DFT results

formula  symmetry  method  result
VW2Cr3  P4/mmm  r²SCAN  electronic density of states N(E_F) with SO coupling 0.35 per eV per atom; cohesive energy with SOC 4.96 eV atom⁻¹
Zr3TiTe4  Pmn2_1  r²SCAN  electronic density of states N(E_F) with SO coupling 0.30 per eV per atom
Y3Sc2Sn3  P6_3/mcm  r²SCAN  electronic density of states N(E_F) with SO coupling 0.49 per eV per atom
Li2CeHfSe4  P2/m  r²SCAN  electronic density of states N(E_F) with SO coupling 0.40 per eV per atom
Tl2CrI6  Fm-3m  r2SCAN+U+rVV10  electronic density of states N(E_F) with SO coupling 0.65 per eV per atom
Sb4PTe7  P-3m1  r2SCAN+rVV10  electronic density of states N(E_F) with SO coupling 0.33 per eV per atom
W3Mo4Cr  P4/mmm  r²SCAN  electronic density of states N(E_F) with SO coupling 0.50 per eV per atom
PuFe2GeC  Cmcm  r²SCAN  electronic density of states N(E_F) with SO coupling 0.86 per eV per atom
Ti5WGa4  P4/mmm  r²SCAN  electronic density of states N(E_F) with SO coupling 0.39 per eV per atom
A15 Mo3Os  Pm-3n  r²SCAN  electronic density of states N(E_F) with SO coupling 0.94 per eV per atom
TaWSi  Pnma  r²SCAN  electronic density of states N(E_F) with SO coupling 0.52 per eV per atom; cohesive energy with SOC 6.97 eV atom⁻¹
Ti6Mn5Au  Immm  r²SCAN  electronic density of states N(E_F) with SO coupling 0.88 per eV per atom